Relaxed structures from a DFT study of Sc on Hf's site near the interface of monoclinic HfO2(001) on amorphous SiO2

They can include metastable forms and reference structures, such as a clean host or a free molecule. Learned potentials proposed many of the starting structures, and made any amorphous part.

A periodic cell (Hf49O178ScSi39, net moment 1 μB), relaxed in HSE06:
267
Lattice="11.4649 0 0 0.1224 11.5557 0 0 0 26.6217" pbc="T T T"
O 10.488 1.811 0.079
O 0.509 4.045 0.053
O 7.929 8.858 0.135
O 3.473 11.301 0.114
O 5.971 4.199 0.156
O 1.109 6.677 0.154
O 2.938 8.572 0.159
O 2.764 2.26 0.519
O 0.624 9.254 0.49
O 9.59 5.282 0.577
O 7.416 0.248 0.654
Hf 5.655 11.348 0.704
O 5.816 6.577 0.802
Sc 3.781 6.72 0.869
Hf 10.031 8.996 0.959
Hf 0.75 2.214 1.226
Hf 7.671 4.595 1.211
Hf 9.098 0.803 1.389
Hf 4.559 3.15 1.465
Hf 0.157 5.59 1.587
Hf 2.407 10.032 1.575
O 8.227 2.771 1.707
Hf 6.876 7.937 1.702
O 1.19 0.298 1.78
O 3.571 4.887 1.785
O 5.772 9.611 1.806
O 10.628 7.346 2.01
O 5.425 1.435 2.382
O 10.091 10.696 2.386
O 0.902 3.744 2.545
O 7.816 6.118 2.556
O 3.271 8.357 2.638
O 10.78 1.741 2.719
O 8.614 8.645 2.72
O 6.237 4.046 2.75
O 3.876 10.944 2.776
O 1.596 6.249 2.896
O 3.486 2.819 3.244
O 8.139 0.602 3.27
O 10.362 5.123 3.267
O 1.213 9.721 3.263
O 5.888 7.557 3.48
Hf 0.329 11.547 3.64
Hf 7.114 2.318 3.653
Hf 2.599 4.641 3.704
Hf 9.517 6.952 3.734
Hf 4.815 9.31 3.745
Hf 3.964 1.013 4.051
Hf 1.777 7.921 4.144
Hf 8.66 10.31 4.081
Hf 10.852 3.353 4.153
Hf 6.309 5.675 4.196
O 1.927 0.759 4.419
O 6.648 10.046 4.411
O 8.832 3.063 4.468
O 4.315 5.377 4.494
O 11.231 7.567 4.586
O 5.863 1.325 5.025
O 10.536 10.554 5.036
O 1.297 3.637 5.111
O 8.218 5.931 5.153
O 3.657 8.239 5.194
O 11.146 1.463 5.326
O 4.376 10.713 5.345
O 6.589 3.779 5.352
O 2.072 6.075 5.439
O 8.95 8.39 5.375
O 3.59 2.029 5.907
O 1.366 8.979 5.925
O 8.275 11.291 5.907
O 10.49 4.36 5.971
O 5.956 6.589 6.054
Hf 1.584 1.732 6.283
Hf 8.477 4.054 6.336
Hf 10.854 8.619 6.345
Hf 6.284 10.953 6.281
Hf 3.928 6.351 6.392
Hf 9.9 0.414 6.702
Hf 5.312 2.743 6.713
Hf 0.769 5.056 6.795
Hf 7.706 7.343 6.796
Hf 3.106 9.649 6.759
O 2.138 11.444 7.049
O 8.954 2.223 7.112
O 4.367 4.522 7.147
O 6.709 9.119 7.09
O 11.311 6.849 7.241
O 6.202 1.037 7.646
O 10.875 10.278 7.642
O 1.649 3.344 7.717
O 8.57 5.642 7.78
O 3.996 7.949 7.787
O 0.096 1.285 7.942
O 4.786 10.51 7.931
O 7.015 3.618 7.976
O 9.354 8.186 8.038
O 2.449 5.904 8.052
O 8.82 0.074 8.508
O 4.283 2.422 8.536
O 2.005 9.295 8.516
O 11.159 4.702 8.625
O 6.667 7.03 8.681
Hf 7.908 1.864 8.89
Hf 5.667 8.799 8.941
Hf 1.085 11.109 8.874
Hf 3.324 4.197 8.979
Hf 10.232 6.505 9.073
Hf 4.7 0.587 9.282
Hf 0.16 2.886 9.375
Hf 7.101 5.198 9.435
Hf 9.378 9.829 9.357
Hf 2.492 7.545 9.463
O 2.704 0.25 9.667
O 7.392 9.53 9.726
O 9.633 2.436 9.857
O 5.096 4.887 9.863
O 0.528 7.092 9.931
O 6.586 0.837 10.245
O 11.255 10.128 10.201
O 2.021 3.172 10.309
O 8.962 5.369 10.4
O 4.429 7.731 10.398
O 0.464 0.985 10.547
O 7.335 3.284 10.521
O 5.139 10.221 10.514
O 2.836 5.592 10.644
O 9.695 7.902 10.738
O 4.317 1.613 11.065
O 2.112 8.82 11.116
O 8.97 10.944 11.135
O 11.252 3.857 11.255
Hf 2.321 1.2 11.527
O 6.718 6.109 11.52
Hf 9.217 3.618 11.582
Hf 4.713 5.914 11.631
Hf 7.062 10.448 11.602
Hf 0.116 8.233 11.72
Hf 6.128 2.191 11.787
Hf 10.757 11.519 11.834
Hf 3.856 9.454 11.903
Hf 1.554 4.581 12.037
O 3.023 11.13 12.343
Hf 8.412 7.021 12.393
O 7.521 8.748 12.374
O 5.01 3.848 12.489
O 1.464 6.857 12.582
O 11.012 9.822 12.712
O 9.635 1.638 12.792
O 2.543 2.88 12.848
O 7.202 0.663 12.873
O 7.614 3.061 13.031
O 4.008 7.693 13.001
O 9.346 4.929 13.089
O 5.457 10.499 13.088
O 0.69 0.637 13.155
O 10.486 7.052 13.184
O 3.288 5.375 13.277
Si 3.998 3.099 13.544
O 4.782 1.593 13.596
Si 8.247 1.696 13.638
Si 2.72 6.867 13.595
O 0.469 4.761 13.656
Si 10.582 5.561 13.944
Si 5.035 0.048 14.234
O 1.604 9.81 14.273
O 8.083 6.923 14.375
Si 0.827 11.268 14.471
O 3.895 3.502 15.059
O 2.312 7.395 15.071
O 10.79 11.002 15.072
O 3.925 11.055 15.077
O 8.197 1.677 15.261
O 6.139 0.247 15.383
O 10.405 5.35 15.545
Si 1.623 8.788 15.543
O 8.977 9.094 15.58
O 1.513 0.395 15.72
Si 8.242 7.647 15.787
O 11.546 8.631 15.971
Si 10.366 9.757 16.029
Si 6.892 1.383 16.23
Si 2.902 11.12 16.307
O 6.002 2.736 16.437
O 6.787 7.845 16.436
Si 4.607 3.576 16.492
O 2.467 9.59 16.681
O 4.769 5.152 16.78
O 9.049 6.871 16.991
Si 10.268 5.82 17.084
O 3.536 2.961 17.52
O 10.259 10.301 17.528
O 3.407 0.318 17.575
O 0.179 6.521 17.564
O 7.214 0.775 17.691
O 4.59 7.702 17.671
Si 6.097 8.315 17.799
Si 4.219 6.142 17.943
O 6.327 9.901 17.882
O 10.024 4.669 18.243
O 2.644 5.988 18.164
Si 3.082 1.688 18.383
O 1.511 1.712 18.716
Si 7.044 11.086 18.716
Si 1.211 6.354 18.788
Si 10.077 10.583 19.092
O 6.672 7.703 19.2
O 5.019 5.652 19.256
O 8.479 10.696 19.376
O 10.752 0.375 19.456
O 1.315 7.715 19.631
O 3.987 1.726 19.701
Si 10.718 4.374 19.712
O 0.659 5.176 19.744
Si 0.396 1.464 19.868
O 5.968 11.4 19.875
O 11.03 2.829 20.02
O 10.751 9.392 19.963
Si 6.163 6.441 20.067
O 7.408 5.476 20.355
Si 0.734 8.909 20.519
O 1.829 10.112 20.467
Si 4.829 0.785 20.695
O 9.804 4.856 20.962
O 1.196 0.987 21.216
O 5.829 1.711 21.545
O 5.466 6.834 21.484
Si 8.337 5.009 21.588
Si 2.211 11.223 21.595
O 3.814 11.535 21.556
O 5.225 4.204 21.97
O 0.582 8.462 22.072
O 7.745 3.587 22.157
Si 6.239 3.011 22.382
Si 5.013 5.705 22.551
O 8.294 6.161 22.752
O 1.744 10.593 23.034
O 3.514 5.84 23.062
Si 0.798 9.304 23.436
O 6.049 2.517 23.922
O 5.965 5.824 23.855
Si 7.365 6.568 24.033
O 10.826 9.774 23.99
O 10.15 0.667 24.314
O 7.115 8.132 24.306
O 11.297 2.948 24.402
O 1.641 4.792 24.359
Si 3.176 5.215 24.531
O 8.309 10.368 24.487
O 3.584 1.372 24.642
O 1.417 8.39 24.612
O 4.025 3.863 24.835
O 10.613 5.418 24.782
Si 9.833 10.733 24.8
Si 4.789 2.464 24.911
Si 0.309 4.347 25.073
Si 11.108 1.581 25.19
Si 7.288 9.406 25.308
O 8.079 5.947 25.366
O 1.134 1.022 25.667
O 3.499 6.231 25.68
O 5.959 10.212 25.7
Si 9.634 6.167 25.809
Si 2.754 1.047 25.992
O 10.057 7.682 26.009
Si 1.47 8.143 26.209
O 5.254 1.96 26.409
O 9.976 10.754 26.42

A periodic cell (Hf49O178ScSi39, charge -1), relaxed in HSE06:
267
Lattice="11.4649 0 0 0.1224 11.5557 0 0 0 26.6217" pbc="T T T"
O 0.517 4.052 0.043
O 10.48 1.821 0.102
O 2.899 8.611 0.13
O 7.944 8.88 0.125
O 3.441 11.308 0.087
O 1.083 6.699 0.154
O 6.146 4.108 0.3
O 2.769 2.288 0.512
O 9.624 5.287 0.531
O 0.602 9.274 0.498
O 7.443 0.265 0.622
O 5.626 6.951 0.669
Hf 5.672 11.402 0.677
Sc 3.709 6.774 0.857
Hf 10.015 9.005 0.963
Hf 0.774 2.224 1.218
Hf 7.73 4.504 1.246
Hf 9.109 0.796 1.407
Hf 4.697 3.208 1.393
Hf 0.147 5.59 1.571
Hf 2.403 10.06 1.555
Hf 6.828 7.987 1.673
O 1.186 0.307 1.778
O 8.302 2.701 1.818
O 3.628 4.907 1.785
O 5.821 9.72 1.872
O 10.619 7.344 2
O 5.47 1.457 2.369
O 10.116 10.7 2.394
O 0.909 3.762 2.537
O 7.757 6.165 2.496
O 3.266 8.388 2.625
O 10.811 1.747 2.738
O 8.634 8.668 2.729
O 6.295 4.032 2.829
O 3.851 10.975 2.779
O 1.606 6.26 2.873
O 3.527 2.84 3.23
O 10.323 5.111 3.234
O 8.135 0.562 3.286
O 1.212 9.73 3.264
O 5.865 7.572 3.478
Hf 0.335 11.552 3.639
Hf 7.139 2.298 3.678
Hf 2.639 4.638 3.653
Hf 9.498 6.96 3.703
Hf 4.816 9.341 3.732
Hf 3.97 1.05 4.021
Hf 10.863 3.361 4.144
Hf 1.776 7.928 4.123
Hf 8.664 10.298 4.089
Hf 6.313 5.698 4.172
O 1.932 0.784 4.415
O 8.854 3.038 4.512
O 4.324 5.383 4.505
O 6.655 10.027 4.455
O 11.22 7.569 4.573
O 5.86 1.315 5.037
O 10.538 10.555 5.047
O 1.303 3.642 5.102
O 8.214 5.931 5.132
O 3.65 8.245 5.187
O 11.15 1.467 5.338
O 4.373 10.718 5.348
O 6.603 3.776 5.389
O 2.071 6.087 5.434
O 8.948 8.386 5.383
O 3.596 2.045 5.906
O 1.364 8.983 5.919
O 8.278 11.302 5.925
O 10.498 4.386 5.96
O 5.96 6.604 6.055
Hf 1.593 1.744 6.269
Hf 8.484 4.057 6.335
Hf 10.857 8.622 6.33
Hf 6.282 10.96 6.278
Hf 3.931 6.36 6.375
Hf 9.904 0.419 6.699
Hf 5.316 2.75 6.709
Hf 3.107 9.655 6.74
Hf 0.779 5.064 6.772
Hf 7.705 7.348 6.786
O 2.138 11.449 7.046
O 8.971 2.236 7.136
O 6.718 9.126 7.11
O 4.373 4.533 7.155
O 11.316 6.856 7.239
O 10.877 10.283 7.645
O 6.208 1.051 7.659
O 1.653 3.358 7.715
O 8.573 5.656 7.778
O 4 7.961 7.784
O 0.103 1.293 7.949
O 4.787 10.52 7.932
O 7.024 3.626 7.995
O 2.452 5.916 8.049
O 9.358 8.192 8.042
O 8.826 0.081 8.519
O 4.281 2.428 8.541
O 2.005 9.3 8.511
O 11.156 4.706 8.62
O 6.665 7.033 8.687
Hf 7.912 1.87 8.892
Hf 5.671 8.806 8.933
Hf 1.089 11.114 8.864
Hf 3.325 4.205 8.967
Hf 10.237 6.509 9.059
Hf 4.707 0.595 9.277
Hf 9.38 9.835 9.349
Hf 0.161 2.894 9.364
Hf 7.104 5.203 9.427
Hf 2.494 7.553 9.447
O 2.71 0.251 9.668
O 7.397 9.531 9.735
O 9.639 2.437 9.872
O 5.099 4.891 9.868
O 0.53 7.102 9.926
O 11.255 10.129 10.202
O 6.588 0.838 10.254
O 2.019 3.175 10.307
O 8.96 5.376 10.403
O 4.426 7.734 10.399
O 0.468 0.988 10.547
O 7.338 3.288 10.53
O 5.142 10.224 10.514
O 2.834 5.595 10.64
O 9.697 7.904 10.742
O 4.321 1.619 11.067
O 2.111 8.832 11.111
O 8.972 10.948 11.139
O 11.254 3.871 11.254
Hf 2.325 1.204 11.517
O 6.717 6.12 11.528
Hf 9.219 3.626 11.578
Hf 4.713 5.923 11.621
Hf 7.066 10.45 11.599
Hf 0.118 8.245 11.708
Hf 6.132 2.195 11.787
Hf 10.758 11.527 11.825
Hf 3.852 9.462 11.894
Hf 1.556 4.586 12.025
O 3.026 11.138 12.35
Hf 8.418 7.026 12.379
O 7.533 8.755 12.384
O 5.012 3.85 12.493
O 1.464 6.868 12.573
O 11.022 9.834 12.712
O 9.637 1.64 12.8
O 2.542 2.884 12.843
O 7.202 0.667 12.878
O 7.616 3.066 13.038
O 4.003 7.712 13.007
O 9.354 4.935 13.09
O 5.459 10.498 13.087
O 0.688 0.645 13.155
O 10.49 7.062 13.185
O 3.291 5.386 13.272
Si 3.996 3.098 13.536
O 4.779 1.593 13.599
Si 8.247 1.699 13.639
Si 2.718 6.876 13.587
O 0.479 4.772 13.655
Si 10.591 5.571 13.937
Si 5.031 0.046 14.228
O 1.601 9.811 14.272
O 8.085 6.921 14.37
Si 0.82 11.268 14.462
O 3.885 3.498 15.053
O 2.302 7.394 15.068
O 10.784 11.006 15.069
O 3.922 11.051 15.074
O 8.192 1.677 15.264
O 6.131 0.244 15.384
O 10.413 5.359 15.54
Si 1.616 8.788 15.538
O 8.968 9.096 15.584
O 1.506 0.392 15.716
Si 8.237 7.644 15.779
O 11.539 8.636 15.97
Si 10.359 9.761 16.024
Si 6.886 1.381 16.227
Si 2.896 11.117 16.299
O 5.994 2.734 16.436
O 6.78 7.833 16.43
Si 4.599 3.575 16.483
O 2.461 9.588 16.678
O 4.76 5.152 16.766
O 9.042 6.87 16.986
Si 10.266 5.825 17.076
O 3.529 2.962 17.514
O 10.25 10.314 17.521
O 3.403 0.317 17.566
O 0.167 6.538 17.568
O 7.206 0.77 17.689
O 4.583 7.699 17.662
Si 6.094 8.302 17.795
Si 4.207 6.14 17.929
O 6.335 9.887 17.877
O 2.631 5.99 18.144
O 10.027 4.667 18.228
Si 3.078 1.685 18.375
O 1.506 1.709 18.706
Si 7.04 11.079 18.712
Si 1.206 6.364 18.783
Si 10.074 10.588 19.086
O 4.998 5.639 19.241
O 6.659 7.682 19.195
O 8.476 10.697 19.374
O 10.746 0.381 19.455
O 1.325 7.723 19.623
O 3.984 1.723 19.691
Si 10.714 4.379 19.703
O 0.653 5.186 19.738
Si 0.395 1.468 19.863
O 10.755 9.393 19.945
O 5.954 11.384 19.863
O 11.032 2.835 20.007
Si 6.145 6.417 20.06
O 7.385 5.441 20.329
Si 0.738 8.918 20.511
O 1.829 10.125 20.457
Si 4.831 0.785 20.687
O 9.79 4.858 20.94
O 1.198 0.996 21.208
O 5.851 1.713 21.506
O 5.445 6.812 21.471
Si 8.323 5.008 21.572
Si 2.21 11.231 21.594
O 3.814 11.542 21.551
O 5.236 4.191 21.972
O 0.579 8.47 22.058
O 7.752 3.585 22.16
Si 6.247 2.996 22.382
Si 5.015 5.689 22.56
O 8.276 6.189 22.696
O 1.734 10.598 23.023
O 3.515 5.789 23.069
Si 0.773 9.317 23.427
O 5.98 5.839 23.844
O 6.037 2.464 23.9
O 10.797 9.798 23.946
Si 7.377 6.596 24.008
O 10.138 0.679 24.322
O 1.685 4.643 24.334
O 7.118 8.158 24.276
O 11.212 2.968 24.413
Si 3.186 5.173 24.549
O 8.296 10.389 24.484
O 3.508 1.424 24.583
O 1.374 8.404 24.604
O 10.689 5.479 24.756
Si 9.82 10.744 24.799
Si 4.781 2.427 24.902
O 4.121 3.885 24.913
Si 0.317 4.341 25.062
Si 11.084 1.598 25.208
O 8.131 5.981 25.301
Si 7.282 9.415 25.306
O 1.12 1.067 25.675
O 3.399 6.241 25.661
O 5.952 10.214 25.7
Si 9.669 6.192 25.781
Si 2.757 1.082 25.984
O 10.076 7.712 25.995
Si 1.431 8.166 26.205
O 5.179 1.813 26.364
O 9.986 10.753 26.411

A periodic cell (Hf49O178ScSi39, net moment 1 μB), relaxed in HSE06:
267
Lattice="11.4649 0 0 0.1224 11.5557 0 0 0 26.6217" pbc="T T T"
O 0.529 4.055 0.028
O 1.17 6.689 0.029
O 10.491 1.791 0.106
O 2.959 8.622 0.123
O 7.971 8.84 0.107
O 3.462 11.32 0.078
O 6.185 4.122 0.313
O 2.78 2.291 0.542
O 9.653 5.262 0.515
O 0.644 9.242 0.481
O 7.461 0.247 0.616
O 5.521 7.003 0.644
Hf 5.689 11.396 0.699
Hf 10.034 8.984 0.965
Sc 3.671 6.838 1.102
Hf 0.784 2.196 1.218
Hf 7.777 4.464 1.255
Hf 9.124 0.764 1.414
Hf 4.739 3.208 1.426
Hf 0.145 5.536 1.591
Hf 6.826 7.954 1.638
Hf 2.433 10.073 1.558
O 1.204 0.287 1.772
O 8.33 2.662 1.827
O 3.684 4.906 1.821
O 5.871 9.709 1.884
O 10.68 7.315 1.983
O 5.492 1.439 2.381
O 10.141 10.667 2.392
O 0.924 3.75 2.53
O 7.764 6.149 2.458
O 3.293 8.369 2.614
O 10.835 1.722 2.74
O 8.654 8.632 2.708
O 6.328 4 2.836
O 1.666 6.259 2.799
O 3.886 10.956 2.77
O 3.554 2.833 3.246
O 10.341 5.084 3.2
O 8.153 0.529 3.287
O 1.246 9.716 3.256
O 5.862 7.538 3.442
Hf 7.163 2.268 3.694
Hf 2.655 4.617 3.672
Hf 9.512 6.947 3.696
Hf 4.857 9.331 3.743
Hf 0.353 11.533 3.651
Hf 3.989 1.036 4.036
Hf 1.784 7.915 4.13
Hf 8.685 10.268 4.094
Hf 10.88 3.327 4.159
Hf 6.33 5.675 4.173
O 1.952 0.765 4.41
O 8.876 3.017 4.512
O 4.342 5.364 4.506
O 6.678 9.99 4.465
O 11.236 7.543 4.558
O 5.88 1.298 5.043
O 10.559 10.538 5.042
O 1.32 3.623 5.097
O 8.234 5.919 5.104
O 3.664 8.236 5.171
O 11.169 1.452 5.335
O 4.398 10.707 5.343
O 6.624 3.763 5.39
O 2.083 6.069 5.403
O 8.97 8.369 5.366
O 3.613 2.027 5.909
O 10.512 4.379 5.944
O 1.377 8.964 5.909
O 8.297 11.283 5.918
O 5.974 6.596 6.038
Hf 1.611 1.727 6.28
Hf 8.499 4.043 6.342
Hf 10.869 8.608 6.336
Hf 6.3 10.948 6.293
Hf 3.944 6.348 6.375
Hf 9.916 0.406 6.708
Hf 5.332 2.741 6.721
Hf 3.122 9.643 6.743
Hf 0.79 5.053 6.777
Hf 7.715 7.34 6.786
O 2.152 11.434 7.041
O 8.987 2.225 7.134
O 4.389 4.526 7.15
O 6.735 9.116 7.109
O 11.33 6.844 7.229
O 10.89 10.267 7.639
O 6.221 1.037 7.66
O 1.665 3.344 7.709
O 8.581 5.646 7.759
O 4.013 7.948 7.772
O 0.118 1.278 7.946
O 4.799 10.507 7.929
O 7.038 3.612 7.993
O 2.46 5.905 8.032
O 9.369 8.181 8.03
O 8.836 0.068 8.513
O 4.294 2.423 8.541
O 2.016 9.288 8.5
O 11.166 4.694 8.607
O 6.677 7.024 8.674
Hf 7.923 1.859 8.901
Hf 5.68 8.796 8.939
Hf 1.1 11.102 8.87
Hf 3.335 4.199 8.971
Hf 10.244 6.498 9.06
Hf 4.712 0.586 9.284
Hf 0.169 2.884 9.369
Hf 7.111 5.196 9.428
Hf 9.385 9.82 9.356
Hf 2.499 7.544 9.451
O 2.716 0.247 9.666
O 7.401 9.526 9.733
O 9.648 2.425 9.871
O 5.106 4.886 9.862
O 0.535 7.094 9.918
O 11.262 10.125 10.197
O 6.594 0.836 10.254
O 2.028 3.173 10.305
O 8.972 5.36 10.378
O 4.434 7.73 10.391
O 0.476 0.984 10.544
O 7.346 3.282 10.528
O 5.147 10.222 10.512
O 2.841 5.594 10.63
O 9.699 7.902 10.731
O 4.326 1.611 11.069
O 2.117 8.828 11.1
O 8.975 10.947 11.132
O 11.259 3.865 11.248
Hf 2.328 1.206 11.525
O 6.726 6.117 11.516
Hf 9.224 3.622 11.58
Hf 4.719 5.92 11.62
Hf 7.067 10.458 11.602
Hf 0.116 8.246 11.704
Hf 6.135 2.196 11.791
Hf 10.76 11.531 11.825
Hf 3.856 9.463 11.895
Hf 1.558 4.588 12.027
O 3.022 11.134 12.345
Hf 8.409 7.034 12.398
O 7.527 8.763 12.382
O 5.015 3.855 12.48
O 1.462 6.865 12.563
O 11.02 9.834 12.703
O 9.639 1.646 12.794
O 2.547 2.89 12.848
O 7.208 0.671 12.877
O 7.62 3.07 13.037
O 4.004 7.709 12.998
O 9.346 4.952 13.074
O 5.455 10.512 13.085
O 0.69 0.649 13.15
O 10.482 7.075 13.187
O 3.289 5.389 13.261
Si 4.004 3.114 13.539
O 4.78 1.604 13.605
Si 8.252 1.704 13.642
O 0.469 4.777 13.647
Si 2.715 6.878 13.58
Si 10.583 5.579 13.931
Si 5.03 0.055 14.235
O 1.598 9.816 14.264
O 8.046 6.935 14.376
Si 0.817 11.273 14.46
O 3.924 3.554 15.045
O 2.294 7.397 15.056
O 10.776 11.01 15.054
O 3.92 11.06 15.08
O 8.197 1.683 15.265
O 6.136 0.251 15.383
O 10.389 5.367 15.528
Si 1.607 8.79 15.529
O 8.955 9.102 15.572
O 1.5 0.394 15.715
Si 8.206 7.663 15.786
O 11.528 8.64 15.954
Si 10.348 9.766 16.011
Si 6.89 1.388 16.229
Si 2.887 11.116 16.301
O 5.999 2.738 16.442
Si 4.608 3.584 16.492
O 6.761 7.877 16.456
O 2.451 9.586 16.671
O 4.783 5.148 16.832
O 9.007 6.873 16.981
Si 10.232 5.832 17.062
O 3.51 2.951 17.478
O 10.239 10.318 17.508
O 3.379 0.309 17.579
O 0.127 6.553 17.557
O 7.21 0.778 17.689
O 4.545 7.709 17.652
Si 6.044 8.336 17.809
Si 4.169 6.155 17.947
O 6.269 9.924 17.901
O 2.587 5.982 18.106
O 9.994 4.669 18.207
Si 3.05 1.693 18.358
O 1.475 1.73 18.68
Si 7.021 11.1 18.719
Si 1.173 6.372 18.761
Si 10.053 10.594 19.071
O 6.578 7.737 19.233
O 4.895 5.709 19.316
O 10.717 0.394 19.438
O 8.456 10.687 19.364
O 1.322 7.736 19.593
O 3.951 1.75 19.679
Si 10.675 4.391 19.682
O 0.609 5.21 19.732
Si 0.363 1.487 19.835
O 10.743 9.404 19.933
O 5.967 11.452 19.888
O 11 2.852 19.996
Si 6.063 6.481 20.107
O 7.307 5.503 20.351
O 1.815 10.145 20.429
Si 0.732 8.931 20.477
Si 4.799 0.825 20.684
O 9.731 4.869 20.908
O 1.172 1.021 21.18
O 3.665 0.008 21.537
O 5.763 1.775 21.546
O 5.393 6.866 21.544
Si 8.277 5.043 21.554
Si 2.185 11.259 21.559
O 5.129 4.249 22.05
O 0.592 8.474 22.029
O 7.677 3.637 22.147
Si 6.178 3.06 22.399
Si 4.987 5.752 22.644
O 8.274 6.209 22.699
O 1.7 10.637 22.993
O 3.519 5.918 23.259
Si 0.783 9.331 23.384
O 6.02 2.556 23.936
O 5.991 5.853 23.898
Si 7.391 6.615 24.011
O 10.801 9.736 23.953
O 10.175 0.628 24.316
O 1.649 4.562 24.285
O 7.114 8.174 24.266
O 11.162 2.934 24.415
O 8.305 10.389 24.492
O 3.514 1.507 24.605
Si 3.096 5.136 24.611
O 1.457 8.447 24.555
O 10.686 5.462 24.732
Si 9.838 10.704 24.796
Si 4.792 2.487 24.955
O 4.118 3.962 25.047
Si 0.278 4.299 25.045
Si 11.089 1.561 25.213
O 8.145 6.016 25.314
Si 7.289 9.416 25.307
O 1.14 1.08 25.686
O 5.963 10.206 25.722
Si 9.686 6.181 25.773
O 3.072 6.168 25.862
Si 2.778 1.105 25.997
O 10.151 7.68 26.007
Si 1.509 8.224 26.145
O 5.196 1.833 26.393
O 10.012 10.714 26.41
